According to r2SCAN+rVV10, Y4N3 in No. 166 has an exfoliation energy of 148.7 meV/Å², an exfoliation energy of 223 meV/atom, a layer states at Fermi level of 0.22 per eV per atom, a layer work function of 3.56 eV and a layer net moment of 2.17 μB per formula unit.
At the r2SCAN+rVV10 level, TaRuSe4 in No. 31 shows an exfoliation energy of 22.2 meV/Å², an exfoliation energy of 76 meV/atom, a layer states at Fermi level of 0.22 per eV per atom, a layer band overlap of 0.10 eV and a layer work function of 5.36 eV.
At the r2SCAN+rVV10 level, Ba2SrIr in No. 63 shows an exfoliation energy of 44.7 meV/Å², an exfoliation energy of 243 meV/atom, a layer states at Fermi level of 0.62 per eV per atom, a layer work function of 2.80 eV and a layer thickness between outermost nuclei of 4.45 Å.
According to r2SCAN+rVV10, Cu2ZrBr6 in No. 148 has an exfoliation energy of 16.0 meV/Å², an exfoliation energy of 69 meV/atom, a layer ionisation energy of 5.88 eV and a layer electron affinity of 4.41 eV.
At the r2SCAN+rVV10 level, GeTa2Te4 in No. 14 shows an exfoliation energy of 20.2 meV/Å², an exfoliation energy of 74 meV/atom and a layer ionisation energy of 4.67 eV.
According to r2SCAN+rVV10, Y2Ru in I4/mmm has an exfoliation energy of 106.5 meV/Å², an exfoliation energy of 409 meV/atom, a layer states at Fermi level of 0.71 per eV per atom, a layer work function of 3.60 eV and a layer thickness between outermost nuclei of 3.28 Å.
At the r2SCAN+rVV10 level, Mn2TiSe6 in No. 12 shows an exfoliation energy of 19.3 meV/Å², an exfoliation energy of 69 meV/atom, an exfoliation energy from a better stacking of 20.5 meV/Å², a layer ionisation energy of 5.16 eV and a layer electron affinity of 5.10 eV.
At the r2SCAN+rVV10 level, ordered CaBr0.5Cl1.5 in No. 166 shows an exfoliation energy of 9.9 meV/Å², an exfoliation energy of 49 meV/atom, a layer ionisation energy of 8.33 eV and a layer electron affinity of 2.34 eV.
At the r2SCAN+rVV10 level, SnIrSe3 in No. 11 shows an exfoliation energy of 21.8 meV/Å², an exfoliation energy of 56 meV/atom, an exfoliation energy from a better stacking of 23.8 meV/Å², a layer states at Fermi level of 0.28 per eV per atom and a layer band overlap of 0.28 eV.
At the r2SCAN+rVV10 level, CuS2Cl in No. 14 shows an exfoliation energy of 16.5 meV/Å², an exfoliation energy of 72 meV/atom, a layer ionisation energy of 6.09 eV and a layer electron affinity of 4.95 eV.
According to r2SCAN+rVV10, SnSO4 in No. 62 has an exfoliation energy of 44.9 meV/Å², an exfoliation energy of 142 meV/atom and an exfoliation energy without relaxing the layer of 59.3 meV/Å².
At the r2SCAN+rVV10 level, RhGeTe3 in No. 148 shows an exfoliation energy of 20.0 meV/Å², an exfoliation energy of 80 meV/atom and a layer ionisation energy of 5.10 eV.
According to r2SCAN+rVV10, SrAl2Cl8 in No. 13 has an exfoliation energy of 8.5 meV/Å², an exfoliation energy of 35 meV/atom, a layer ionisation energy of 8.36 eV, a layer electron affinity of 1.98 eV and a layer thickness between outermost nuclei of 4.97 Å.
According to r2SCAN+rVV10, Ge3AsTe6 in P21/m has an exfoliation energy of 28.7 meV/Å², an exfoliation energy of 74 meV/atom, a layer states at Fermi level of 0.43 per eV per atom, a layer work function of 4.67 eV and a layer thickness between outermost nuclei of 12.01 Å.
According to r2SCAN+rVV10, Ga2Te5 in No. 12 has an exfoliation energy of 18.2 meV/Å², an exfoliation energy of 88 meV/atom, a layer ionisation energy of 5.14 eV and a layer electron affinity of 3.99 eV.
At the r2SCAN+rVV10 level, CaMn8S16 in No. 164 shows an exfoliation energy of 25.4 meV/Å², an exfoliation energy of 41 meV/atom, a layer states at Fermi level of 0.43 per eV per atom and a layer work function of 5.57 eV.
At the r2SCAN+rVV10 level, TiTeSe in No. 11 shows an exfoliation energy of 19.8 meV/Å², an exfoliation energy of 77 meV/atom, an exfoliation energy from a better stacking of 20.9 meV/Å², a layer states at Fermi level of 0.30 per eV per atom and a layer band overlap of 0.44 eV.
At the r2SCAN+rVV10 level, PdTiSe4 in No. 10 shows an exfoliation energy of 22.2 meV/Å², an exfoliation energy of 82 meV/atom, a layer states at Fermi level of 0.24 per eV per atom, a layer band overlap of 0.26 eV and a layer work function of 5.43 eV.
At the r2SCAN+rVV10 level, BiO(IO3) in No. 29 shows an exfoliation energy of 49.7 meV/Å², an exfoliation energy of 66 meV/atom and a layer ionisation energy of 6.06 eV.
At the r2SCAN+rVV10 level, InTaI6 in C2/m shows an exfoliation energy of 14.3 meV/Å², an exfoliation energy of 95 meV/atom and a layer ionisation energy of 4.85 eV.
At the r2SCAN+rVV10 level, CdSn2O2Br2 in No. 12 shows an exfoliation energy of 17.4 meV/Å², an exfoliation energy of 58 meV/atom and a layer ionisation energy of 6.13 eV.
According to r2SCAN+rVV10, As2Se2S in No. 160 has an exfoliation energy of 20.9 meV/Å², an exfoliation energy of 50 meV/atom, a layer step in vacuum level of 0.51 eV and a layer thickness between outermost nuclei of 6.35 Å.
According to r2SCAN+rVV10, Zr2TiS6 in No. 12 has an exfoliation energy of 18.7 meV/Å², an exfoliation energy of 70 meV/atom, an exfoliation energy from a better stacking of 18.9 meV/Å² and a layer ionisation energy of 6.57 eV.
At the r2SCAN+rVV10 level, Y2GeBr2 in R-3m shows an exfoliation energy of 13.0 meV/Å², an exfoliation energy of 38 meV/atom, a layer ionisation energy of 4.64 eV and a layer electron affinity of 4.25 eV.
At the r2SCAN+rVV10 level, Ti2NbS6 in No. 12 shows an exfoliation energy of 19.7 meV/Å², an exfoliation energy of 66 meV/atom, an exfoliation energy from a better stacking of 22.5 meV/Å², a layer states at Fermi level of 0.34 per eV per atom and a layer work function of 5.66 eV.
At the r2SCAN+rVV10 level, PtTe2 in No. 186 shows an exfoliation energy of 24.4 meV/Å², an exfoliation energy of 113 meV/atom and a layer ionisation energy of 4.91 eV.
According to r2SCAN+rVV10, NiVSe4 in No. 8 has an exfoliation energy of 23.7 meV/Å², an exfoliation energy of 83 meV/atom, a layer states at Fermi level of 0.28 per eV per atom, a layer work function of 5.46 eV and a layer net moment of 1.34 μB per formula unit.
According to r2SCAN+rVV10, TaTe2 in No. 194 (layer: kind 1 of 2) has an exfoliation energy of 24.0 meV/Å², an exfoliation energy of 95 meV/atom, a layer states at Fermi level of 0.49 per eV per atom, a layer work function of 4.50 eV and a layer net moment of 0.34 μB per formula unit.
At the r2SCAN+rVV10 level, BaIr in R-3m shows an exfoliation energy of 32.3 meV/Å², an exfoliation energy of 134 meV/atom, an exfoliation energy from a better stacking of 32.6 meV/Å², a layer states at Fermi level of 0.81 per eV per atom and a layer work function of 2.57 eV.
At the r2SCAN+rVV10 level, Y2BC in C2/m shows an exfoliation energy of 106.1 meV/Å², an exfoliation energy of 329 meV/atom, a layer states at Fermi level of 0.61 per eV per atom, a layer work function of 3.34 eV and a layer net moment of 0.89 μB per formula unit.
According to r2SCAN+rVV10, In2AlSbSe6 in No. 15 has an exfoliation energy of 13.3 meV/Å², an exfoliation energy of 63 meV/atom and an exfoliation energy from a better stacking of 14.1 meV/Å².
According to r2SCAN+rVV10, Sr2P in No. 166 has an exfoliation energy of 44.0 meV/Å², an exfoliation energy of 254 meV/atom, a layer states at Fermi level of 0.60 per eV per atom, a layer work function of 3.15 eV and a layer net moment of 0.76 μB per formula unit.